Computed values

* hydrogen interstitial defect in a-In-Zn-O, In/Zn = 5/1, Fermi level at the conduction band minimum, against ½H2: DD-PBE0 (remark: a learned potential made the glass; the activation energy is too high, to judge by measurements) standard deviation over samples of the minimum E_form plus long-range migration barrier, charge state +1 0.11 eV